## tetragonal MnNi2Sc3 (P4/mmm, No. 123)
r²SCAN results
magnetic moment: 0.00 μB per atom